With ωB97M-V/SMD//B3LYP-D4, we obtain for the aqueous oxidation of the Si-H bond of Si(OSiH3)3-H (a cluster model of silicon's native oxide) by HO2⁻ (1 M etchant, +3 explicit H2O, multi-step oxidation) (remark: this method missed its lab check; the change with temperature is unreliable; probably too high, as this functional overestimates saddles with a long O-O bond) a Gibbs energy of activation at 80 °C taken as the largest increase from the reactants or any preceding minimum of 76.2 kJ mol⁻¹ and a log10(k$_{Eyring}$/s⁻¹) per bond at 80 °C with 1 mol/L etchant of 1.6.
With r2SCAN+rVV10, we obtain for an adsorbed Nb monomer on two Nb monolayers grown pseudomorphically on Mo(110) (remark: not checked against measurements; functionals disagree on its spin; the added element's arrangement is assumed) an adatom migration barrier for hopping in the most favourable direction of 0.173 eV.
With r2SCAN+rVV10, we obtain for the reaction Si-O + HF → Si-F + H-O of one molecule with one Si-O bond in glassy SiO_x at x = 1.75 (Si$_{40}$O$_{70}$ structural model) (a single 1.63 Å bond, picked for its low product energy, between the attacked Si (bound to 4 O) and the leaving O (bound to 2 Si, bond angle 139°)) (remark: barely checked against measurements; the glass is a bond-switching model; probably about 0.2 eV too low, to judge by coupled cluster on molecules) an energy of the transition state with respect to the separated reactants (free molecule and glass) of 0.73 eV and an activation energy relative to the molecule's lowest-energy state next to the bond of 1.20 eV.
With HSE06+rVV10 on r2SCAN+rVV10 geometries, we obtain for one Cd atom on freestanding single-layer h-BN with an isolated N monovacancy (at its adsorption site for approach from above, sheet supercell of 71 atoms) a highest occupied eigenvalue aligned to the electrostatic vacuum potential on the atom's side of -4.02 eV and an E$_{LUMO}$ vs. vacuum level on the side with the atom of -2.58 eV.
Calculations on the reaction Si-O + H2 → Si-H + H-O of one molecule with one Si-O bond in amorphous SiO2 with one OH group to six Si (modelled as Si36O75H6) (at one 1.63 Å bond picked for a low transition state, with the attacked Si bonded to 4 O, and the leaving O to 2 Si at an angle of 138° to the bond) with r2SCAN on r2SCAN+rVV10 geometries (remark: barely checked against measurements; the glass is a bond-switching model; probably about 0.2 eV too low, to judge by coupled cluster on molecules) yield an energy of the transition state with respect to the separated reactants (free molecule and glass) of 2.12 eV and an activation energy relative to the molecule's lowest-energy state next to the bond of 2.15 eV.
With PBE0-D3(BJ), we obtain for the gas-phase reaction GeCl2(NMe3) → GeCl2 + NMe3 a Ge-N bond length to the leaving ligand in the reactant of 2.204 angstrom, a total bond order to the leaving ligand (Wiberg-Mayer analysis) of 0.48, a relaxed force constant of the cleaved bond, before cleavage of 80 N/m, a Q$_{Bader}$(L), L = leaving ligand, reactant geometry of 0.15 e and a D$_e$ to unrelaxed fragments of 130 kJ mol⁻¹.
Calculations on Zn at an interstitial site in c-BN (charge state +2, free-carrier scattering neglected, defect concentration 1 × 10²⁰ cm⁻³) with r2SCAN + T-matrix and Boltzmann transport (remark: this method missed its lab check on dopants that give free carriers; the defect's scattering is probably a little low) yield a mean phonon scattering rate at 3 THz due solely to defect-induced IFC changes of 0.28 ns⁻¹, a mean phonon scattering rate at 4 THz due solely to defect-induced IFC changes of 0.91 ns⁻¹, a mean phonon scattering rate at 6 THz due solely to defect-induced IFC changes of 4.9 ns⁻¹, a mean phonon scattering rate at 8 THz due solely to defect-induced IFC changes of 18 ns⁻¹, a mean phonon scattering rate at 12 THz due solely to defect-induced IFC changes of 150 ns⁻¹ and a mean phonon scattering rate at 16 THz due solely to defect-induced IFC changes of 220 ns⁻¹.
With RPBE on rev-vdW-DF2 geometries, we obtain for one Mo atom on a substrate-free 1H-NbS$_2$ single layer with an isolated S vacancy in the upper atomic plane of S (remark: the same calculation in r2SCAN+rVV10 missed its lab check) a −ΔE$_{ads}$ at the most stable site, relative to the free atom of 4.23 eV, an E$_{TS}$ − E$_{free}$ atom for penetration through the sheet of -2.43 eV, a ΔE$_{min}$ (ref. adatom on pristine sheet) of 0.12 eV and a transition-state energy for passing through the sheet, relative to an adatom on the pristine sheet of 1.91 eV.
With B3LYP-D4/C-PCM, we obtain for the first transition state in the aqueous cleavage of the Si-O bond of Si(OSiH3)(CH3)2-OSiH3 (a cluster model of a low-k organosilicate) by OH⁻ (3 further explicit waters, etchant at 1 mol/L, associative path; at this point: Si-O forms) a length of the Si–O bond to the leaving group of 1.668 angstrom, an absolute value of the imaginary frequency of 98 1/cm, a forming Si–O bond distance of 2.469 angstrom and a bond angle between the attacking and departing groups of 81 degrees.
With r2SCAN + harmonic transition-state theory, we obtain for normal O site near the interface of an amorphous Al$_2$O$_3$ film on amorphous In$_3$GaZn$_2$O$_8$ (5.2 Å into the amorphous Al2O3 from interface 1, total charge +1, reaction: O-H → H on another O, sought towards the channel's middle) (remark: one path at one site in one model; only H's modes are counted; no tunnelling; not checked against measurements) a ratio of forward rate constants for H and D, k$_f$(H)/k$_f$(D), at 125 °C of 3.3, a ratio of forward rate constants for H and D, k$_f$(H)/k$_f$(D), at 400 °C of 2.2, a hydrogen-to-deuterium isotope effect on the backward reaction rate at 125 °C of 3.3 and a hydrogen-to-deuterium isotope effect on the backward reaction rate at 400 °C of 2.2.
Calculations on tetragonal (P42/nmc) Hf0.5Zr0.5O2 with Y on 6.25% of the cation sites and compensating vacancies on 1.56% of the O sites (clamped to the polar phase's (001) plane at +3% biaxial strain, in its own lowest orientation, one quasi-random Hf15Zr15Y2O63 cell) with r2SCAN+rVV10 (remark: the tetragonal cell is distorted, and is tetragonal only on average) yield a Z*(Y), mean of 3.94 e, a Z*(Hf), mean of 5.14 e, a Z*(Zr), mean of 5.25 e and a Z*(O), mean of -2.60 e.
Calculations on gaseous Ru(EtCp)Me(CO)⁺ (doublet, cation of: carbonyl(ethylcyclopentadienyl)(methyl)ruthenium) with ωB97X-D3(BJ) yield an energy of zero-point vibrations of 5.099 eV.
Calculations on a Ga atom (bonded to 4 O at 1.79 to 1.90 Å) in amorphous In-Ga-Zn oxide (In:Ga:Zn = 1:3:2) (defect-free, quenched sample 7) with HSE06 on r2SCAN geometries (remark: such values missed their lab check; a learned potential made the glass) yield a gallium-71 quadrupolar coupling C_Q of -20.4 MHz.
With r2SCAN + Boltzmann transport with a constant relaxation time, we obtain for SrGaGe (P6$_3$/mmc, hexagonal) (structure optimized with r2SCAN) (remark: this method missed its lab check on Hall coefficients for a constant mean free path; the mean Hall coefficient's sign depends on the scattering that is assumed) an ordinary Hall effect (OHE) coefficient in a weak a-axis magnetic field at 295 K (negative for electrons) of -3.83 ×10⁻¹⁰ m³/C, an ordinary Hall coefficient R$_0$ in the low-field limit (T = 295 K, H ∥ c, negative for electrons) of -2.80 ×10⁻¹⁰ m³/C and a low-field ordinary Hall constant at 295 K, averaged over field directions (positive if hole-like) of -3.49 ×10⁻¹⁰ m³/C.
Calculations on Ti dopant on the Al sublattice at the (21$\bar{3}$0)-plane 180° domain wall in wurtzite AlN (array of kinks spaced 2.5 cells apart on an IDB*, wall moves as the kinks move, defect of charge +1, wall area 82 Å²/defect) with PBEsol on r2SCAN+rVV10 geometries (remark: not checked against measurements; uncorrected for its images' field, which can attract the wall) yield a binding energy between defect and domain wall, E$_b$ > 0 for attraction of 0.095 eV and an abs(ΔE) between the two domains of 0.001 eV.
With r2SCAN + T-matrix and Boltzmann transport, we obtain for P on Si's site in beta-Si3N4 (P63/m) (charge -1, P relaxed off the site, like an interstitial beside a vacancy, no free-carrier scattering, 1e20 defects/cm³, averaged over directions) (remark: this method missed its lab check on dopants that give free carriers; this method makes the pure crystal's conductivity far too high) a lattice thermal conductivity κ$_L$ at room temperature in the mass-only approximation for defect scattering of 204 W m⁻¹ K⁻¹.